Calculations on the reaction C2H5O* + H2 → EtOH + H* at a full inhibitor layer of ethanol (bound by EtOH + OH* → C2H5O* + H2O; 3.4 per nm²) on amorphous MoO3 with 4.1 OH/nm² (model of the native oxide on Mo) (cell footprint 1.46 nm², gas pressure set to 10 Pa) with transition-state theory on HSE06-D3(BJ)//r²SCAN+rVV10 (remark: r2SCAN+rVV10 missed its lab check on layers' densities and losses; one patch of a glass that a learned potential made; the loss may only thin the layer) yield a log10 of the net rate per site in s⁻¹ at 150 °C, for this reaction in the absence of competing ones of -16.7, a log10 of the net rate per site in s⁻¹ at 250 °C, for this reaction in the absence of competing ones of -13.1, a log10 of the net rate per site in s⁻¹ at 350 °C, for this reaction in the absence of competing ones of -10.6 and a log10 of the net rate per site in s⁻¹ at 450 °C, for this reaction in the absence of competing ones of -8.9. Calculations on the reaction Si(OH)(OtBu)3 → Si(OtBu)3* + OH* (Si(OH)(OtBu)3 = tris(tert-butoxy)(hydroxy)silane) at a full inhibitor layer of butanethiol (bound by BuSH → C4H9S* + ½ H2; 5.9 per nm²), less one molecule per cell, on clean Mo(110) surface (cell footprint 1.54 nm², gas pressure set to 10 Pa) with transition-state theory on optB88-vdW//r²SCAN+rVV10 (remark: not checked against measurements; a structure isn't fully relaxed; a surface atom is drawn up, over an unknown barrier; from a constrained structure, not a true saddle; the final products' energy is unknown; with estimated vibrations) yield a log10 of the net rate per site in s⁻¹ at 150 °C, for this reaction in the absence of competing ones of -80.1, a log10 of the net rate per site in s⁻¹ at 250 °C, for this reaction in the absence of competing ones of -65.5 and a log10 of the net rate per site in s⁻¹ at 350 °C, for this reaction in the absence of competing ones of -55.6. Calculations on the reaction O-H* + HfCl4 → O-HfCl3* + HCl at a full inhibitor layer of octylphosphonic acid (bound by OctPO3H2 + OH* → PC8H17O3* + H* + H2O; 5.0 per nm²) on amorphous HfO2 surface with an OH density of 6.7 nm⁻² (cell footprint 1.19 nm², gas pressure set to 10 Pa) with transition-state theory on optB88-vdW//r²SCAN+rVV10 (remark: not checked against measurements; a surface atom is drawn up, over an unknown barrier; from a constrained structure, not a true saddle; one patch of a glass that a learned potential made; the final products' energy is unknown; the reference layer relaxed to a lower form; with estimated vibrations) yield a log10 of the net rate per site in s⁻¹ at 150 °C, for this reaction in the absence of competing ones of -61.6, a log10 of the net rate per site in s⁻¹ at 250 °C, for this reaction in the absence of competing ones of -50.1 and a log10 of the net rate per site in s⁻¹ at 350 °C, for this reaction in the absence of competing ones of -42.2. Calculations on the reaction O-H* + Ru(EtCp)2 → O-Ru(EtCp)* + EtCpH (Ru(EtCp)2 = bis(ethylcyclopentadienyl)ruthenium) at a full inhibitor layer of bis(dimethylamino)dimethylsilane (bound by SiMe2(NMe2)2 + H* → SiC4H12N* + C2H7N; 1.9 per nm²), less one molecule per cell, on OH-terminated disordered RuO2 layer on Ru(0001) at 3.8 OH/nm², modelling native ruthenium oxide (cell footprint 1.57 nm², gas pressure set to 10 Pa) with transition-state theory on r²SCAN+rVV10 (remark: not checked against measurements; its electronic state is in doubt; one patch of a glass that a learned potential made; with estimated vibrations) yield a log10 of the net rate per site in s⁻¹ at 150 °C, for this reaction in the absence of competing ones of -8.9, a log10 of the net rate per site in s⁻¹ at 250 °C, for this reaction in the absence of competing ones of -7.5 and a log10 of the net rate per site in s⁻¹ at 350 °C, for this reaction in the absence of competing ones of -6.6. With transition-state theory on optB88-vdW//r²SCAN+rVV10, we obtain for the reaction MoO2(acac)2 → C10H13MoO6* + H* (by C-H scission; MoO2(acac)2 = bis(acetylacetonato)dioxomolybdenum) at a full inhibitor layer of butanethiol (bound by BuSH → C4H9S* + ½ H2; 6.1 per nm²) on clean W(110) surface (cell footprint 1.48 nm², gas pressure set to 10 Pa) (remark: not checked against measurements; from a constrained structure, not a true saddle; the final products' energy is unknown; with estimated vibrations) a log10 of the net rate per site in s⁻¹ at 150 °C, for this reaction in the absence of competing ones of -71.0, a log10 of the net rate per site in s⁻¹ at 250 °C, for this reaction in the absence of competing ones of -58.6 and a log10 of the net rate per site in s⁻¹ at 350 °C, for this reaction in the absence of competing ones of -50.1. Calculations on the reaction Cl* + Si3H8 → SiH3* + SiH2(SiH3)Cl on Si(100)-(2×1) with two Cl per dimer, one on each dimer atom (cell footprint 1.18 nm², gas pressure set to 10 Pa) with transition-state theory on optB88-vdW//r²SCAN+rVV10 (remark: r2SCAN+rVV10 missed its lab check on sticking probabilities; a higher saddle may lie on the way; a lower path may exist; other bonds change too; the saddle covers only part of the step) yield a log10 of the net rate per site in s⁻¹ at 150 °C, for this reaction in the absence of competing ones of -16.3, a log10 of the net rate per site in s⁻¹ at 250 °C, for this reaction in the absence of competing ones of -13.5, a log10 of the net rate per site in s⁻¹ at 350 °C, for this reaction in the absence of competing ones of -11.6 and a log10 of the net rate per site in s⁻¹ at 450 °C, for this reaction in the absence of competing ones of -10.2. Calculations on the reaction MoOCl3* + H2 → MoHCl3(OH)* on amorphous Ta2O5 surface of 4.7 OH/nm² carrying the O-MoOCl3* product of the MoOCl4 step O-H* + MoOCl4 → O-MoOCl3* + HCl (cell footprint 1.27 nm², gas pressure set to 10 Pa) with transition-state theory on ωB97M-V//r²SCAN+rVV10 (remark: not checked against measurements; one patch of a glass that a learned potential made; the precursor's own reaction is doubtful; the product can fall back, so it assumes a further step that takes 1 s; the slab has a lower form; with estimated vibrations) yield a log10 of the net rate per site in s⁻¹ at 150 °C, for this reaction in the absence of competing ones of -22.0, a log10 of the net rate per site in s⁻¹ at 250 °C, for this reaction in the absence of competing ones of -17.4, a log10 of the net rate per site in s⁻¹ at 350 °C, for this reaction in the absence of competing ones of -15.8 and a log10 of the net rate per site in s⁻¹ at 450 °C, for this reaction in the absence of competing ones of -15.2. With transition-state theory on ωB97M-V//r²SCAN+rVV10, we obtain for the reaction N-H* + HfCl4 → N-HfCl3* + HCl at a full inhibitor layer of (3-aminopropyl)triethoxysilane (bound by APTES → SiC9H22NO3* + H*; 1.7 per nm²) on amorphous Si3N4 with surface densities of 4.3 NH2 and 4.3 NH per nm² (cell footprint 1.16 nm², gas pressure set to 10 Pa) (remark: not checked against measurements; its edge-sharing tetrahedra may be unusually reactive; one patch of a glass that a learned potential made; other bonds change too; the reference layer relaxed to a lower form; the slab has a lower form; with estimated vibrations) a log10 of the net rate per site in s⁻¹ at 150 °C, for this reaction in the absence of competing ones of -5.1, a log10 of the net rate per site in s⁻¹ at 250 °C, for this reaction in the absence of competing ones of -1.3 and a log10 of the net rate per site in s⁻¹ at 350 °C, for this reaction in the absence of competing ones of 1.2. Calculations on the reaction RuO4 → RuO3* + O* at a full inhibitor layer of diethyl sulfide (bound by Et2S → C2H5S* + C2H5*; 2.5 per nm²), less one molecule per cell, on clean Ru(0001) surface (cell footprint 1.57 nm², gas pressure set to 10 Pa) with transition-state theory on optB88-vdW//r²SCAN+rVV10 (remark: not checked against measurements; a structure isn't fully relaxed; from a constrained structure, not a true saddle; the inhibitors move aside, over an unknown barrier; the product can fall back, so it assumes a further step that takes 1 s; with estimated vibrations) yield a log10 of the net rate per site in s⁻¹ at 150 °C, for this reaction in the absence of competing ones of 2.2, a log10 of the net rate per site in s⁻¹ at 250 °C, for this reaction in the absence of competing ones of 1.9 and a log10 of the net rate per site in s⁻¹ at 350 °C, for this reaction in the absence of competing ones of 1.7. With transition-state theory on optB88-vdW//r²SCAN+rVV10, we obtain for the reaction C5H7N2* + H2 → IMe + H* at a full inhibitor layer of 1,3-dimethylimidazol-2-ylidene (bound by IMe → C5H7N2* + ½ H2; 3.4 per nm²) on clean (100)-oriented TiN surface (cell footprint 1.78 nm², gas pressure set to 10 Pa) (remark: r2SCAN+rVV10 missed its lab check on layers' densities and losses; a higher saddle may lie on the way) a log10 of the net rate per site in s⁻¹ at 150 °C, for this reaction in the absence of competing ones of -15.0, a log10 of the net rate per site in s⁻¹ at 250 °C, for this reaction in the absence of competing ones of -10.4, a log10 of the net rate per site in s⁻¹ at 350 °C, for this reaction in the absence of competing ones of -7.3 and a log10 of the net rate per site in s⁻¹ at 450 °C, for this reaction in the absence of competing ones of -5.2. Calculations on the reaction O-H* + Ni(dmap)2 → O-Ni(dmap)* + Hdmap (Ni(dmap)2 = bis(1-dimethylamino-2-propoxo)nickel) at a full inhibitor layer of (dimethylamino)trimethylsilane (bound by SiMe3(NMe2) + H* → SiC3H9* + C2H7N; 0.7 per nm²) on SiOCH, modeled as methylated amorphous SiO2 with 2.8 Si-CH3 and 1.4 OH per nm² (cell footprint 1.45 nm², gas pressure set to 10 Pa) with transition-state theory on r²SCAN+rVV10 (remark: not checked against measurements; an unconfirmed saddle; one patch of a glass that a learned potential made; the slab may have a lower form; with estimated vibrations) yield a log10 of the net rate per site in s⁻¹ at 150 °C, for this reaction in the absence of competing ones of -4.4, a log10 of the net rate per site in s⁻¹ at 250 °C, for this reaction in the absence of competing ones of -2.5 and a log10 of the net rate per site in s⁻¹ at 350 °C, for this reaction in the absence of competing ones of -1.2. With transition-state theory on r²SCAN+rVV10, we obtain for the reaction [C6H5S]* + Ru(tmm)(CO)3 → [C6H5S]Ru(tmm)(CO)2* + CO (Ru(tmm)(CO)3 = tricarbonyl(trimethylenemethane)ruthenium) at a full inhibitor layer of benzenethiol (bound by PhSH → C6H5S* + ½ H2; 5.4 per nm²), less one molecule per cell, on bare Cu(111) (1.48 nm² cell, gas at 10 Pa) (remark: not checked against measurements; a lower path may exist; from a constrained structure, not a true saddle; the final products' energy is unknown; with estimated vibrations) a log10 of the net rate per site in s⁻¹ at 150 °C, for this reaction in the absence of competing ones of -50.5, a log10 of the net rate per site in s⁻¹ at 250 °C, for this reaction in the absence of competing ones of -41.1 and a log10 of the net rate per site in s⁻¹ at 350 °C, for this reaction in the absence of competing ones of -34.6. Calculations on the reaction C2H3O2* + H2 → AcOH + H* at a full inhibitor layer of acetic acid (bound by AcOH → C2H3O2* + ½ H2; 5.2 per nm²) on bare cubic TaN(100), distorted (1.54 nm² cell, gas at 10 Pa) with transition-state theory on optB88-vdW//r²SCAN+rVV10 (remark: r2SCAN+rVV10 missed its lab check on layers' densities and losses; a structure isn't fully relaxed; the ideal slab's distortion is peculiar to this cell; the top comes before the co-reactant splits) yield a log10 of the net rate per site in s⁻¹ at 150 °C, for this reaction in the absence of competing ones of -26.2, a log10 of the net rate per site in s⁻¹ at 250 °C, for this reaction in the absence of competing ones of -19.6, a log10 of the net rate per site in s⁻¹ at 350 °C, for this reaction in the absence of competing ones of -15.2 and a log10 of the net rate per site in s⁻¹ at 450 °C, for this reaction in the absence of competing ones of -12.1. With transition-state theory on r²SCAN+rVV10, we obtain for the reaction Mo(CO)5* + H2 → Mo(CO)4(H2)* + CO on wurtzite CoO(0001) with 5.7 bridging OH per nm² (a model of cobalt's native oxide), carrying the product of Mo(CO)6 → Mo(CO)5* + CO (cell footprint 1.40 nm², gas pressure set to 10 Pa) (remark: not checked against measurements; a lower path may exist; the ligand could probably leave far faster unaided) a log10 of the net rate per site in s⁻¹ at 150 °C, for this reaction in the absence of competing ones of -7.0, a log10 of the net rate per site in s⁻¹ at 250 °C, for this reaction in the absence of competing ones of -4.5, a log10 of the net rate per site in s⁻¹ at 350 °C, for this reaction in the absence of competing ones of -2.7 and a log10 of the net rate per site in s⁻¹ at 450 °C, for this reaction in the absence of competing ones of -1.5. Calculations on the reaction Ru(tmm)(CO)3 → Ru(tmm)(CO)2* + CO (Ru(tmm)(CO)3 = tricarbonyl(trimethylenemethane)ruthenium) at a full inhibitor layer of (dimethylamino)trimethylsilane (bound by SiMe3(NMe2) → SiMe3(NMe2)*; 0.9 per nm²) on amorphous Al2O3 with 7.2 F per nm² (1.11 nm² cell, gas at 10 Pa) with transition-state theory on optB88-vdW//r²SCAN+rVV10 (remark: not checked against measurements; one patch of a glass that a learned potential made; the slab has a lower form; with estimated vibrations) yield a log10 of the net rate per site in s⁻¹ at 150 °C, for this reaction in the absence of competing ones of -8.5, a log10 of the net rate per site in s⁻¹ at 250 °C, for this reaction in the absence of competing ones of -6.9 and a log10 of the net rate per site in s⁻¹ at 350 °C, for this reaction in the absence of competing ones of -5.7. With transition-state theory on r²SCAN+rVV10, we obtain for the reaction [C2H3O2]* + MoCl5 → Cl* + [C2H3O2]MoCl4 at a full inhibitor layer of acetic acid (bound by AcOH + OH* → C2H3O2* + H2O; 3.4 per nm²), less one molecule per cell, on a-WO3 with 4.1 OH/nm² (W native oxide model) (cell footprint 1.46 nm², gas pressure set to 10 Pa) (remark: not checked against measurements; from a constrained structure, not a true saddle; one patch of a glass that a learned potential made; with estimated vibrations) a log10 of the net rate per site in s⁻¹ at 250 °C, for this reaction in the absence of competing ones of -3.0, a log10 of the net rate per site in s⁻¹ at 400 °C, for this reaction in the absence of competing ones of -2.4 and a log10 of the net rate per site in s⁻¹ at 550 °C, for this reaction in the absence of competing ones of -2.1. Calculations on the reaction [C5H7O2]* + CoCp(CO)2 → [C5H7O2]Co(C5H5)(CO)* + CO (CoCp(CO)2 = dicarbonyl(cyclopentadienyl)cobalt) at a full inhibitor layer of acetylacetone (enol) (bound by Hacac → C5H7O2* + ½ H2; 2.7 per nm²) on bare Co(0001) (1.47 nm² cell, gas at 10 Pa) with transition-state theory on rev-vdW-DF2//r²SCAN+rVV10 (remark: not checked against measurements; a higher saddle may lie on the way; no saddle was found; the products lie above the transition state; with estimated vibrations) yield a log10 of the net rate per site in s⁻¹ at 150 °C, for this reaction in the absence of competing ones of -20.4, a log10 of the net rate per site in s⁻¹ at 250 °C, for this reaction in the absence of competing ones of -16.7 and a log10 of the net rate per site in s⁻¹ at 350 °C, for this reaction in the absence of competing ones of -14.2.